Relaxed structures from a DFT study of interstitial H in amorphous In-Ga-Zn oxide (In:Ga:Zn = 3:1:1)

They can include metastable forms and reference structures, such as a clean host or a free molecule. Learned potentials proposed many of the starting structures, and made any amorphous part.

A periodic cell (Ga14HIn42O98Zn14, charge -1), relaxed in r2SCAN:
169
Lattice="13.011 0 0 0 13.011 0 0 0 13.011" pbc="T T T"
Zn 1.001 8.217 0.073
O 5.136 9.774 0.18
In 1.282 2.844 0.439
O 12.52 9.49 0.389
In 6.095 0.852 0.524
O 2.496 4.678 0.737
In 11.116 3.384 0.887
Zn 6.561 8.665 0.921
Ga 3.637 10.783 0.863
In 8.665 11.396 0.885
O 12.806 0.285 1.001
In 4.278 3.552 1.06
O 6.192 5.127 1.132
In 0.339 11.318 1.158
Zn 10.934 8.861 1.282
In 7.553 3.5 1.36
O 10.041 1.635 1.568
O 9.43 4.588 1.563
O 2.278 11.794 1.627
O 4.852 12.33 1.625
O 10.569 11.36 1.732
O 7.985 9.633 1.765
O 5.768 2.409 1.887
O 12.897 3.17 1.915
O 1.205 7.549 1.883
O 7.583 12.935 1.868
Zn 11.291 0.268 2.105
O 2.625 2.222 2.057
In 2.137 5.856 2.485
O 3.413 9.543 2.471
O 5.953 7.745 2.622
In 3.202 0.299 2.685
Ga 5.76 5.922 2.766
O 4.067 5.097 2.917
Zn 8.824 1.21 3.007
O 10.464 8.725 3.129
O 0.036 10.488 3.101
O 7.947 3.12 3.336
In 1.578 9.024 3.398
Ga 4.824 8.994 3.429
In 6.256 12.245 3.351
In 1.065 2.575 3.621
In 8.142 8.841 3.727
In 10.884 10.73 3.736
In 9.65 4.311 3.905
O 1.494 4.56 3.937
O 11.456 5.327 3.88
O 8.772 6.648 4.032
O 6.066 10.266 3.953
O 11.7 12.79 3.992
Zn 10.697 7.099 4.094
O 4.668 0.277 4.213
O 1.639 0.517 4.229
O 8.9 10.731 4.39
O 7.764 0.316 4.518
O 9.954 2.222 4.537
O 6.12 5.332 4.462
O 1.691 7.231 4.58
In 0.488 11.836 4.828
In 4.324 4.303 4.938
In 0.182 5.707 5.069
O 4.345 8.542 5.139
In 7.71 2.292 5.272
O 3.127 2.588 5.294
O 1.503 10.053 5.308
O 13.004 2.498 5.529
In 11.32 1.111 5.608
Ga 4.464 1.289 5.69
In 7.571 6.192 5.744
O 11.918 7.372 5.707
O 7.313 8.376 5.704
Ga 8.331 11.866 5.721
O 8.549 4.234 5.819
O 11.742 10.635 5.773
O 5.702 2.657 6.014
In 5.659 9.845 6.137
In 2.966 7.549 6.301
In 1.666 1.351 6.413
O 3.595 5.517 6.424
In 0.002 9.052 6.398
O 6.591 11.754 6.374
O 9.854 12.743 6.46
O 0.124 12.956 6.738
O 3.505 0.4 7.002
O 0.682 5.208 7.018
O 10.923 4.783 7.071
O 8.914 10.546 7.266
Ga 10.68 11.006 7.277
O 8.042 2.045 7.365
Ga 9.472 3.656 7.362
O 9.004 6.768 7.36
O 10.796 2.206 7.506
In 12.522 3.54 7.524
O 6.554 5.445 7.496
In 11.097 6.747 7.561
O 1.372 8.067 7.56
O 4.04 10.367 7.628
In 8.289 8.68 7.714
In 2.499 4.544 7.91
O 11.305 9.079 7.881
In 6.43 3.347 8.019
O 4.309 7.555 8.005
O 1.452 2.694 8.069
O 6.429 9.482 8.162
In 9.475 0.746 8.343
Zn 6.781 11.433 8.288
Ga 3.646 12.066 8.3
Ga 5.032 5.951 8.488
O 4.493 4.133 8.722
Zn 0.034 12.595 8.725
O 11.044 12.01 8.802
O 8.544 4.056 8.938
Ga 4.653 9.123 8.945
O 1.979 12.002 9.15
O 5.24 12.214 9.335
O 8.075 12.471 9.322
In 8.021 5.991 9.365
O 11.95 6.937 9.523
O 12.313 3.78 9.633
O 2.383 5.799 9.587
In 1.431 7.691 9.604
O 8.765 7.889 9.699
Ga 11.607 8.797 9.679
Zn 6.53 0.568 10.048
O 6.328 2.479 9.996
O 6.053 6.336 9.979
O 12.74 0.943 10.085
O 3.324 1.792 10.123
O 3.034 8.978 10.128
In 1.297 2.343 10.193
O 0.243 9.419 10.228
O 9.477 1.638 10.313
Zn 11.257 2.349 10.35
In 9.557 11.73 10.619
O 5.445 9.234 10.652
Ga 4.65 2.845 10.797
O 10.475 9.756 10.751
Zn 8.174 3.114 10.86
In 2.005 10.736 10.863
In 12.564 5.359 11
O 8.08 5.056 11.489
In 5.752 11.076 11.484
O 1.179 3.979 11.569
In 8.713 8.67 11.597
In 2.713 5.523 11.719
O 0.976 6.865 11.654
Zn 3.231 0.545 11.762
O 4.568 4.38 11.817
Zn 12.011 10.503 11.783
O 6.524 12.885 11.82
Ga 4.034 8.7 11.868
O 8.067 10.608 11.874
O 3.682 11.712 11.943
O 11.05 12.3 11.875
In 6.043 5.952 12.034
O 0.571 11.68 11.995
Ga 12.652 0.394 12.071
O 1.431 1.29 12.121
O 11.492 2.042 12.289
O 4.155 6.962 12.355
O 4.466 1.894 12.539
O 11.175 4.97 12.463
Zn 9.629 1.174 12.576
H 8.8 12.781 12.625
O 7.895 2.324 12.705
O 7.409 7.407 12.725
O 2.503 9.488 12.718
In 9.351 5.944 12.944
O 10.145 7.827 12.893

A periodic cell (Ga14HIn42O98Zn14, charge -1), relaxed in HSE06:
169
Lattice="13.011 0 0 0 13.011 0 0 0 13.011" pbc="T T T"
Zn 1.026 8.21 0.072
O 5.134 9.786 0.186
In 1.305 2.857 0.443
O 12.541 9.488 0.383
In 6.096 0.849 0.538
O 2.531 4.674 0.736
In 11.125 3.362 0.863
Zn 6.56 8.657 0.935
Ga 3.638 10.792 0.863
In 8.662 11.376 0.899
O 12.79 0.252 0.983
In 4.293 3.551 1.064
O 6.183 5.124 1.138
In 0.367 11.314 1.14
Zn 10.979 8.801 1.272
In 7.559 3.516 1.374
O 9.447 4.571 1.547
O 10.052 1.64 1.597
O 2.291 11.835 1.589
O 4.852 12.351 1.637
O 7.965 9.637 1.798
O 10.538 11.385 1.761
O 5.785 2.42 1.875
O 12.895 3.139 1.892
O 1.256 7.545 1.886
O 7.569 12.912 1.869
Zn 11.297 0.251 2.11
O 2.625 2.227 2.064
In 2.148 5.842 2.477
O 3.396 9.597 2.498
O 5.862 7.746 2.6
In 3.195 0.307 2.688
Ga 5.735 5.929 2.762
O 4.057 5.088 2.949
Zn 8.803 1.171 2.998
O 10.563 8.727 3.115
O 0.074 10.51 3.084
O 7.98 3.093 3.335
In 1.574 9.026 3.403
Ga 4.802 9.017 3.441
In 6.236 12.249 3.357
In 1.057 2.579 3.616
In 10.911 10.715 3.728
In 8.116 8.884 3.764
In 9.724 4.178 3.914
O 1.409 4.577 3.885
O 11.408 5.321 3.923
O 8.716 6.812 4.037
O 6.061 10.275 3.959
O 11.717 12.777 4.009
Zn 10.651 7.1 4.105
O 4.66 0.294 4.21
O 1.641 0.528 4.229
O 6.139 5.336 4.445
O 8.936 10.717 4.412
O 7.746 0.303 4.523
O 9.956 2.157 4.562
O 1.664 7.251 4.596
In 0.496 11.839 4.83
In 4.367 4.313 4.965
In 0.172 5.725 5.068
O 4.312 8.583 5.149
In 7.718 2.279 5.275
O 3.136 2.619 5.3
O 1.476 10.054 5.307
O 12.999 2.488 5.52
In 11.34 1.078 5.632
Ga 4.453 1.307 5.684
In 7.587 6.204 5.722
O 11.906 7.361 5.721
O 7.259 8.392 5.743
Ga 8.338 11.852 5.726
O 8.589 4.239 5.783
O 11.748 10.628 5.777
O 5.715 2.655 6.006
In 5.648 9.849 6.154
In 2.958 7.558 6.299
In 1.665 1.373 6.409
O 3.571 5.533 6.397
In 13.008 9.038 6.391
O 6.604 11.734 6.378
O 9.845 12.739 6.474
O 0.139 12.968 6.732
O 3.498 0.417 6.994
O 0.68 5.177 6.986
O 10.915 4.785 7.154
O 8.925 10.525 7.268
Ga 10.684 10.988 7.278
O 8.046 2.065 7.357
Ga 9.463 3.653 7.362
O 8.995 6.79 7.355
O 10.798 2.204 7.5
In 12.518 3.54 7.535
O 6.555 5.448 7.451
In 11.076 6.758 7.566
O 1.368 8.062 7.558
O 4.046 10.387 7.636
In 8.253 8.684 7.717
In 2.496 4.554 7.893
O 11.328 9.069 7.882
In 6.428 3.362 8.019
O 4.298 7.559 8.01
O 1.453 2.705 8.067
O 6.416 9.496 8.183
In 9.473 0.745 8.34
Zn 6.773 11.443 8.295
Ga 3.65 12.085 8.298
Ga 5.05 5.96 8.454
O 4.494 4.157 8.661
Zn 0.039 12.597 8.724
O 11.05 12.002 8.79
O 8.502 4.072 8.915
Ga 4.643 9.134 8.946
O 1.991 11.997 9.151
O 5.243 12.244 9.326
O 8.098 12.46 9.333
In 8.023 5.998 9.356
O 11.929 6.923 9.524
O 12.347 3.761 9.648
O 2.345 5.782 9.58
In 1.449 7.691 9.598
O 8.729 7.892 9.697
Ga 11.622 8.783 9.675
O 6.312 2.477 9.989
O 6.062 6.305 9.958
Zn 6.554 0.563 10.064
O 12.756 0.945 10.089
O 3.03 8.981 10.127
O 3.304 1.825 10.15
In 1.284 2.364 10.198
O 0.253 9.4 10.229
O 9.465 1.669 10.273
Zn 11.259 2.33 10.351
In 9.57 11.697 10.616
O 5.424 9.267 10.655
O 10.479 9.726 10.743
Ga 4.657 2.824 10.832
Zn 8.165 3.12 10.855
In 2.018 10.737 10.856
In 12.583 5.357 10.991
O 8.094 5.069 11.485
In 5.739 11.085 11.504
O 1.189 3.988 11.586
O 0.988 6.856 11.646
In 8.711 8.655 11.596
In 2.723 5.516 11.702
Zn 3.203 0.554 11.776
O 4.579 4.38 11.811
Zn 12.033 10.487 11.767
O 11.073 12.261 11.838
O 6.518 12.879 11.838
Ga 4.037 8.708 11.87
O 8.093 10.593 11.892
O 3.682 11.719 11.934
In 6.046 5.957 12.017
O 0.594 11.676 11.985
Ga 12.643 0.38 12.067
O 1.409 1.31 12.13
O 11.451 2.011 12.287
O 4.158 6.96 12.309
O 11.2 4.953 12.452
Zn 9.592 1.184 12.611
O 4.469 1.89 12.558
H 8.819 12.755 12.62
O 7.893 2.345 12.719
O 7.385 7.418 12.706
O 2.517 9.493 12.717
In 9.38 5.912 12.926
O 10.123 7.799 12.896
